DFT results

Formula	System	Method	Remark	Fermi contact coupling of 29Si at the atom carrying the most spin, charge state -2 [MHz]
an N vacancy near the interface of SiO2 on Si3N4 (model 2)	4.9 Å into the amorphous Si3N4 from interface 2, at a site bonded to 3 Si	DFT-HSE06	one site in one model; this method missed its lab check	-224.1